DFT results

Task: estimate the rev-vdW-DF2 result for dissociation of adsorbed Si3H8 into SiH3SiH2SiH2* and H* on the Ru/Si-terminated (110) surface of CsCl-type RuSi at a F precoverage of 12.3 nm⁻² (slab cell with a surface area of 0.97 nm²) (remark: this method missed its lab check on clean surfaces' barriers; the layer has a lower arrangement that the search missed; the surface itself rearranges; counts from the reactant's rearranged layer; may include a further rebuilding of the surface).
Answer: ETS − E(gas-phase reactant) -0.91 eV

Q: What does RPBE//rev-vdW-DF2 give for the reaction Al(C2H5)2(Cp)* → Al(C2H5)(Cp)* + C2H5* on Al-terminated NiAl(100)?
A: The ETS − E(gas-phase reactant) is -0.68 eV.

Q: What does optB88-vdW//rev-vdW-DF2 give for the reaction Cu(hfac)(cod)* → Cu(hfac)* + cod* on Al-terminated θ-CuAl2(001) precovered with 1.6 CH3CH(CH2)CH3 per nm² (1.83 nm² cell, cod: 1,5-cyclooctadiene, hfac: hexafluoroacetylacetonate) (remark: the same calculation in rev-vdW-DF2 missed its lab check on clean surfaces' barriers; the layer has a lower arrangement that the search missed; the saddle has no imaginary mode on a rigid slab; the surface itself rearranges; the layer rearranges into a lower form than its reference; further bonds break past the saddle)?
A: The ETS − E(gas-phase reactant) is -2.82 eV.

Q: What does rev-vdW-DF2 give for IrCl(CO)3* dissociation to Ir(CO)3* + Cl* on Si/Ir(111) with 7.8 Si atoms/nm² (slab cell with a surface area of 1.03 nm²) (remark: this method missed its lab check on clean surfaces' barriers; the surface itself rearranges)?
A: The ETS − E(gas-phase reactant) is -2.46 eV and the change in transition-state energy from the clean surface, with both energies relative to the gas is 0.73 eV.

Task: estimate the RPBE//rev-vdW-DF2 result for splitting of Ti(C6H6)2* into Ti(C6H6)* + C6H6* on the mixed nitrogen/titanium-terminated TiN(100) surface (remark: the path may rise further; only an estimate, as no saddle converged).
Answer: ETS − E(gas-phase reactant) 2.26 eV

Task: estimate the optB88-vdW//rev-vdW-DF2 result for the decomposition of Co(CO)3(NO)* to Co(CO)2(NO)* + CO* on the (110) face of CoAl terminated by both aluminum and cobalt and carrying 14.3 Al adatoms per square nanometer (slab cell with a surface area of 0.91 nm²) (remark: the same calculation in rev-vdW-DF2 missed its lab check on clean surfaces' barriers; the surface itself rearranges; only an estimate, as no saddle converged).
Answer: ETS − E(gas-phase reactant) -2.79 eV and change in transition-state energy from the clean surface, with both energies relative to the gas -0.13 eV

Q: What does RPBE//rev-vdW-DF2 give for the reaction MoOCl3* → MoCl3* + O* on Mo(110) precovered with 10.7 NH per nm² (1.12 nm² cell) (remark: the layer rearranges into a higher form than its reference, and a lower one may exist; further bonds break past the saddle)?
A: The ETS − E(gas-phase reactant) is 0.65 eV and the change in transition-state energy from the clean surface, with both energies relative to the gas is 3.37 eV.

Q: What does RPBE//rev-vdW-DF2 give for the dissociation of adsorbed Si2H6 into 2 adsorbed SiH3 on Ru(0001) at an acac precoverage of 1.9 nm⁻² (1.59 nm² cell, acac: acetylacetonate) (remark: the barrier may be too high, as the path starts above the reactants' lowest state; an earlier saddle may be higher)?
A: The ETS − E(gas-phase reactant) is -2.40 eV.

Task: estimate the r²SCAN+rVV10//rev-vdW-DF2 result for the surface reaction CH3CH2OH* → CH3CH2O* + H* over Rh(111) at a Me-amd coverage of 2.5 per nm² (1.57 nm² cell, Me-amd: N,N'-dimethylacetamidinate) (remark: the same calculation in rev-vdW-DF2 missed its lab check on clean surfaces' barriers; any barrier to entering the layer is left out; the slab's lower magnetic state isn't used).
Answer: ETS − E(gas-phase reactant) -0.25 eV

Task: estimate the RPBE//rev-vdW-DF2 result for the reaction SiH2Cl2* → SiH2Cl* + Cl* on Si-terminated IrSi(011) (axes b < a < c) precovered with 5.1 F per nm² (1.57 nm² cell) (remark: any barrier to entering the layer is left out; only an estimate, as no saddle converged).
Answer: ETS − E(gas-phase reactant) 1.28 eV

Q: What does optB88-vdW//rev-vdW-DF2 give for SiH2Cl2(a) → SiH2Cl(a) + Cl(a) on Si-terminated Mo3Si(110) predosed to a coverage of 14.8 F atoms/nm² (slab cell with a surface area of 1.35 nm²) (remark: the same calculation in rev-vdW-DF2 missed its lab check on clean surfaces' barriers; the layer has a lower arrangement that the search missed; the surface itself rearranges; counts from the reactant's rearranged layer; the top may be too high, as its layer is in a higher form than the reactant's; may include a further rebuilding of the surface)?
A: The ETS − E(gas-phase reactant) is 2.02 eV.

Q: What does optB88-vdW//rev-vdW-DF2 give for the reaction SiH2Cl2* → SiH2Cl* + Cl* on Si-terminated C54-TiSi2(111) precovered with 4.4 CH3CH(CH3)O per nm² (1.36 nm² cell) (remark: the same calculation in rev-vdW-DF2 missed its lab check on clean surfaces' barriers; the layer has a lower arrangement that the search missed; the surface itself rearranges; counts from the reactant's rearranged layer; the top may be too high, as its layer is in a higher form than the reactant's; the search may have missed a lower arrangement of the layer; getting through the layer probably has a higher barrier)?
A: The ETS − E(gas-phase reactant) is 0.97 eV.

Task: estimate the RPBE//rev-vdW-DF2 result for the reaction Pt(CH3)3(Cp)* → Pt(CH3)2(Cp)* + CH3* on Si-terminated PtSi(011) (axes b < a < c) precovered with 5.7 I per nm² (1.58 nm² cell) (remark: the surface itself rearranges).
Answer: ETS − E(gas-phase reactant) 2.46 eV

Q: What does RPBE//rev-vdW-DF2 give for the reaction NiCp2* → Ni(Cp)* + (Cp)* on Ni/Si-terminated NiSi(111) precovered with 2.6 N(CH3)2 per nm² (1.54 nm² cell) (remark: any barrier to entering the layer is left out; only an estimate, as no saddle converged)?
A: The ETS − E(gas-phase reactant) is 2.28 eV.

Task: estimate the rev-vdW-DF2 result for the decomposition of surface-bound Rh(CH2CHCH2)(CO)2 to surface-bound Rh(CH2CHCH)(CO)2 and H on Si-terminated MnP-type RhSi(011) (b < a < c) bearing an I precoverage of 7.6 per nm² (slab cell with a surface area of 1.58 nm²) (remark: this method missed its lab check on clean surfaces' barriers; the layer rearranges into a higher form than its reference, and a lower one may exist; only an estimate, as no saddle converged).
Answer: ETS − E(gas-phase reactant) 2.10 eV

Task: estimate the RPBE//rev-vdW-DF2 result for the elementary step Si3H8* → SiH3SiH2* + SiH3* on the Si-terminated tetragonal MoSi2(112) slab bearing 8.1 Cl per nm² (slab cell with a surface area of 1.24 nm²) (remark: the layer has a lower arrangement that the search missed; the surface itself rearranges; the layer rearranges into a higher form than its reference, and a lower one may exist; may include a further rebuilding of the surface; DFT didn't follow the whole path).
Answer: ETS − E(gas-phase reactant) 4.26 eV and change in transition-state energy from the clean surface, with both energies relative to the gas 3.23 eV

Task: estimate the optB88-vdW//rev-vdW-DF2 result for the decomposition of adsorbed HI to H and I adatoms on Si-terminated tetragonal-phase WSi2(112) already carrying 14.5 F adatoms per square nanometer (slab cell with a surface area of 1.24 nm²) (remark: the same calculation in rev-vdW-DF2 missed its lab check on clean surfaces' barriers; the layer has a lower arrangement that the search missed; the surface itself rearranges; counts from the reactant's rearranged layer; the top may be too high, as its layer is in a higher form than the reactant's; may include a further rebuilding of the surface).
Answer: ETS − E(gas-phase reactant) 0.33 eV and change in transition-state energy from the clean surface, with both energies relative to the gas 0.66 eV

Task: estimate the r²SCAN+rVV10//rev-vdW-DF2 result for the reaction Sc(Me-amd)Cp2* → Sc(CH3NC(CH3)NCH2)Cp2* + H* on Al/Sc-terminated Al3Sc(111) precovered with 10.3 Sc per nm² (2.03 nm² cell, Me-amd: N,N'-dimethylacetamidinate) (remark: the same calculation in rev-vdW-DF2 missed its lab check on clean surfaces' barriers; further bonds break past the saddle).
Answer: ETS − E(gas-phase reactant) -4.15 eV

Q: What does RPBE//rev-vdW-DF2 give for SiH3CH3(a) → SiH2CH3(a) + H(a) on Si-terminated NbSi2(10-12) predosed to a coverage of 5.2 I atoms/nm² (slab cell with a surface area of 1.53 nm²) (remark: the surface itself rearranges; the layer rearranges into a higher form than its reference, and a lower one may exist; any barrier to entering the layer is left out)?
A: The ETS − E(gas-phase reactant) is 0.50 eV.

Task: estimate the rev-vdW-DF2 result for the reaction RuCl2(CO)3* → RuCl2(CO)2* + CO* on Al-terminated RuAl(100) precovered with 1.9 CH3CH(CH2)CH3 per nm² (1.07 nm² cell) (remark: this method missed its lab check on clean surfaces' barriers).
Answer: ETS − E(gas-phase reactant) -3.60 eV and change in transition-state energy from the clean surface, with both energies relative to the gas 0.13 eV

Q: What does RPBE//rev-vdW-DF2 give for SiH3N(C(CH3)(NCH(CH3)2))(CH(CH3)2)* → iPr-amd* + SiH3* on Cu(111) (iPr-amd: N,N'-diisopropylacetamidinate)?
A: The ETS − E(gas-phase reactant) is 1.91 eV.

Q: What does rev-vdW-DF2 give for the surface reaction TaBr5* → TaBr4* + Br* on silicon-terminated TaSi2(10-12) precovered with 3.9 N(CH3)2/nm² (slab cell with a surface area of 1.53 nm²) (remark: this method missed its lab check on clean surfaces' barriers; the surface itself rearranges)?
A: The ETS − E(gas-phase reactant) is -0.06 eV.

Task: estimate the r²SCAN+rVV10//rev-vdW-DF2 result for Si3H8* → SiH3SiH2SiH2* + H* on Si-terminated HfSi(210) (b < c < a) (remark: the same calculation in rev-vdW-DF2 missed its lab check).
Answer: ETS − E(gas-phase reactant) -2.35 eV

Q: What does optB88-vdW//rev-vdW-DF2 give for the reaction Co(tmeda)Cl2* → Co(CH3N(CH2)CH2CH2N(CH3)CH3)Cl2* + H* on Si-terminated CoSi2(111) precovered with 6.1 I per nm² (1.49 nm² cell, tmeda: tetramethylethylenediamine) (remark: the same calculation in rev-vdW-DF2 missed its lab check on clean surfaces' barriers; the layer rearranges into a higher form than its reference, and a lower one may exist; the search may have missed a lower arrangement of the layer; the barrier may be too low, as DFT didn't follow the whole path)?
A: The ETS − E(gas-phase reactant) is 0.80 eV.

Q: What does RPBE//rev-vdW-DF2 give for the reaction Ti(CH3)Cl3* → TiCl3* + CH3* on Al-terminated γ-TiAl(110) precovered with 6.6 C2H5 per nm² (1.37 nm² cell) (remark: the barrier may be far too high, as the path may not begin at the reactant's lowest pose; the surface itself rearranges; the layer rearranges into a higher form than its reference, and a lower one may exist; may include a further rebuilding of the surface)?
A: The ETS − E(gas-phase reactant) is 5.26 eV.

Q: What does RPBE//rev-vdW-DF2 give for the reaction Mo((CH3)3CN)2(N(CH3)2)2* → Mo((CH3)3CN)(N(CH3)2)2* + (CH3)3CN* on Si-terminated Mo5Si3(110)?
A: The ETS − E(gas-phase reactant) is 2.52 eV.

Task: estimate the rev-vdW-DF2 result for the decomposition of Co(CO)3(NO)* to Co(CO)3* + NO* on H-covered Co/Si-terminated CoSi(100) at 12.8 H/nm² (slab cell with a surface area of 1.17 nm²) (remark: this method missed its lab check on clean surfaces' barriers; the layer rearranges into a higher form than its reference, and a lower one may exist; only an estimate, as no saddle converged; further bonds break past the saddle).
Answer: ETS − E(gas-phase reactant) 0.12 eV

Q: What does optB88-vdW//rev-vdW-DF2 give for the formation of IrCl(CO)2* and CO* from IrCl(CO)3* on the Al/Ir-terminated (110) facet of IrAl already carrying 15.6 Ir adatoms per nm² (slab cell with a surface area of 1.02 nm²) (remark: the same calculation in rev-vdW-DF2 missed its lab check on clean surfaces' barriers; the barrier may be far too high, as the path may not begin at the reactant's lowest pose)?
A: The ETS − E(gas-phase reactant) is -3.46 eV.

Task: estimate the rev-vdW-DF2 result for the surface reaction Si3H8* → SiH3SiHSiH3* + H* on silicon-terminated NiSi2(111) precovered with 5.2 CH2CHCH2/nm² (slab cell with a surface area of 1.15 nm²) (remark: this method missed its lab check on clean surfaces' barriers; the layer has a lower arrangement that the search missed; the surface itself rearranges; the layer rearranges into a lower form than its reference; the search may have missed a lower arrangement of the layer; the barrier may be too low, as DFT didn't follow the whole path).
Answer: ETS − E(gas-phase reactant) 0.93 eV

Q: What does r²SCAN+rVV10//rev-vdW-DF2 give for the reaction Ni(CO)4* → Ni(CO)3* + CO* on Ni-terminated δ-Ni2Si(100) (axes b < a < c) precovered with 13.4 Si per nm² (slab cell with a surface area of 1.05 nm²) (remark: the same calculation in rev-vdW-DF2 missed its lab check on clean surfaces' barriers)?
A: The ETS − E(gas-phase reactant) is -0.85 eV.